Calculated properties

HfO2 in Pca2_1, Hf-site La complexed with O-site C (La_{Hf}–C_{O}), charge 0, spin 1/2, on the O site with 4 Hf at a mean 2.18 Å, about C1 symmetry, nucleus: O with 1 C at 1.41 Å and 3 Hf at 2.27 to 2.32 Å, 1.41 Å from the atom with the most spin | HSE06 hybrid DFT (remark: the electron may be partly the host's own) | ¹⁷O A_iso: -15.0 MHz | ¹⁷O dipolar hyperfine coupling T (A∥ = a_iso + 2T): -22.4 MHz | ¹⁷O quadrupole coupling constant: -7.35 MHz | EFG asymmetry parameter η: 0.41 | spin-up minus spin-down electron count in the atom's Voronoi cell: 0.130 electrons | site-projected net spin of s character (PAW sphere): 0.002 electrons
α-Al2O3, Al-site Pd (Pd_{Al}), charge 0, spin 1/2, about C1 symmetry, nucleus: O with 3 Al at 1.87 to 2.02 Å and 1 Pd at 2.01 Å, 2.01 Å from the atom with the most spin, mean of 3 alike | DD-PBE0 on HSE06 geometries | ¹⁷O A_iso: -17.2 MHz | ¹⁷O dipolar hyperfine coupling T (A∥ = a_iso + 2T): -4.54 MHz | ¹⁷O quadrupole coupling constant: -4.28 MHz | spin-up minus spin-down electron count in the atom's Voronoi cell: 0.020 electrons